Calculated properties

## Cu$_{2}$Sr$_{4}$O$_{7}$ in C2/m, no. 12
r2SCAN results
net magnetic moment: 0.00 μB per atom

## GaPtSr in Pnma, no. 62
r2SCAN results
net magnetic moment: 0.00 μB per atom

## RuTaO4 in C2/m
r2SCAN results
remark: the magnetic order is undecided
net magnetic moment: 0.00 μB per atom

## orthorhombic Ce3CuSi2 in Pnma, no. 62
r2SCAN results
remark: the magnetic order is undecided
net magnetic moment: 0.27 μB per atom

## In$_{3}$ZnAu$_{12}$ in Pmm2, no. 25
r2SCAN results
net magnetic moment: 0.00 μB per atom

## AgAsSe in Pnma, no. 62
r2SCAN results
net magnetic moment: 0.00 μB per atom

## AgCu$_{7}$ in P4/mmm, no. 123
r2SCAN results
net magnetic moment: 0.00 μB per atom

## BeCd$_{8}$Mg$_{7}$Te$_{8}$Se$_{8}$ in P1, no. 1
HSEsol results
net magnetic moment: 0.00 μB per atom

## monoclinic NbInO$_{4}$
HSEsol results
net magnetic moment: 0.00 μB per atom

## Fe$_{19}$Si$_{12}$O$_{48}$ in P$\bar{1}$, no. 2
r2SCAN+U results
net magnetic moment: 0.03 μB per atom

## In$_{5}$AuSe$_{8}$ in P$\bar{4}$2m, no. 111
r2SCANh results
net magnetic moment: 0.00 μB per atom

## Bi$_{3}$Mg$_{2}$Sr$_{2}$ in C2/m, no. 12
r2SCAN+rVV10 results
net magnetic moment: 0.00 μB per atom

## 3R-MoSe$_{2}$
r2SCAN results
net magnetic moment: 0.00 μB per atom

## In$_{3}$Ag$_{4}$Li in P$\bar{1}$, no. 2
r2SCAN results
net magnetic moment: 0.00 μB per atom

## ZnCuKTe$_{2}$ in I$\bar{4}$m2, no. 119
HSE06 results
net magnetic moment: 0.00 μB per atom

## RhY$_{16}$Si$_{31}$ in Fmm2, no. 42
r2SCAN results
net magnetic moment: 0.00 μB per atom

## Al$_{6}$Cu$_{5}$ in Immm, no. 71
r2SCAN results
net magnetic moment: 0.00 μB per atom

## HfTa63N64 in Fm-3m
PBEsol results
net magnetic moment: 0.00 μB per atom

## Ca$_{9}$SrBa$_{17}$O$_{27}$ in P3m1, no. 156
PBE0 results
net magnetic moment: 0.00 μB per atom

## ordered Cs$_{0.5}$Na$_{2.5}$As in Immm, no. 71
r2SCAN+rVV10 results
net magnetic moment: 0.00 μB per atom

## GaInAsP in Pmm2, no. 25
r2SCAN+rVV10 results
net magnetic moment: 0.00 μB per atom

## Zn$_{11}$La in I4$_{1}$/amd, no. 141
revTPSS results
net magnetic moment: 0.00 μB per atom

## BiIn$_{2}$Te in P4/mmm, no. 123
r2SCAN+rVV10 results
net magnetic moment: 0.00 μB per atom

## Ce2O2Se in P-3m1
r2SCAN results
net magnetic moment: 0.00 μB per atom

## Sn$_{7}$In in P$\bar{4}$3m, no. 215
r2SCAN results
net magnetic moment: 0.00 μB per atom

## Er$_{2}$CaTe$_{4}$ in P2/m, no. 10
r2SCAN+rVV10 results
remark: 4f moments left out
net magnetic moment: 0.00 μB per atom

## Nb$_{7}$FeLi$_{24}$O$_{32}$ in R3m, no. 160
HSEsol results
remark: the magnetic order is undecided
net magnetic moment: 0.05 μB per atom

## Cu$_{2}$ThGe$_{2}$ in I4/mmm, no. 139
PBEsol results
net magnetic moment: 0.00 μB per atom

## A15 Nb3Sn in Pm-3n
r2SCAN+rVV10 results
remark: the magnetic order is undecided
net magnetic moment: 0.13 μB per atom

## Ti$_{2}$Zr$_{3}$Si$_{3}$ in P6$_{3}$/mcm, no. 193
r2SCAN results
net magnetic moment: 0.00 μB per atom

## Cs3Bi2I6Br3 in P-3m1
r2SCAN+rVV10 results
net magnetic moment: 0.00 μB per atom

## MnSiO$_{3}$ in P2$_{1}$/c, no. 14
r2SCAN+U results
net magnetic moment: 0.00 μB per atom